Computed values

Na2NiCoO4 (P2/c) by r2SCAN -> density 4.97 g cm⁻³, decomposition energy ΔE_d (compound minus competing phases) 7 meV/atom, cohesive energy 4.35 eV/atom